Ag₂HfTeO₆ in R3 was studied in r²SCAN shifted to the HSE06 gap, where its computed onset–gap separation (E_onset − E_gap) equals 0.53 eV, its optical absorption edge at 10 μm⁻¹ (direct transitions only) equals 4.03 eV, its 589 nm absorption coefficient due to k-conserving transitions equals 0.00 per μm and its theoretical maximum power conversion efficiency of a 0.5 μm thick solar cell from direct absorption equals 8.9 %.